Computed values

At the r2SCAN+rVV10//rev-vdW-DF2 level, bond scission in Ru(CH₂CHCHCH₂)(CO)₃* to give Ru(CO)₃* and CH₂CHCHCH₂* on Ru(0001) with a pre-existing NH adlayer of density 7.5 nm⁻² (1.59 nm² cell) (remark: the same calculation in rev-vdW-DF2 missed its lab check on clean surfaces' barriers; a ligand is bound by another atom than usual; the layer has a lower arrangement that the search missed; no saddle, and the path may rise further) shows a peak energy of the proposed reaction pathway with respect to the adsorbed reactant of 1.28 eV.

At the r2SCAN+rVV10//rev-vdW-DF2 level, the reaction MoCl5* → MoCl4* + Cl* on Mo(321) precovered with 7.2 Cl per nm² (1.11 nm² cell) (remark: the same calculation in rev-vdW-DF2 missed its lab check on clean surfaces' barriers; the layer rearranges into a higher form than its reference, and a lower one may exist; the barrier may be too high, as the path starts above the reactants' lowest state; no saddle was found on the path) shows a peak energy of the proposed reaction pathway with respect to the adsorbed reactant of 0.21 eV.